Simulation summary

When Ni_W at a ⟨100⟩-type edge dislocation in W (Im3̄m) (⟨100⟩(011) slip system, dislocation line along ⟨011⟩, one defect every 8.9 Å along the dislocation) is calculated with RPBE on PBEsol geometries (remark: the same calculation in r2SCAN missed its lab check), the dislocation binding energy Eb (Eb > 0 means attraction) is 2.31 eV.

We ran DFT-PBEsol on substitutional Ni on the Ag site at the 1/2⟨110⟩ edge dislocation in Ag (Fm3̄m) (b = 1/2⟨110⟩, ξ ∥ ⟨112⟩, (111) glide plane, defect repeated periodically every 9.9 Å along the line) (remark: the same calculation in r2SCAN missed its lab check) and found that its dislocation binding energy Eb (Eb > 0 means attraction) is 0.17 eV.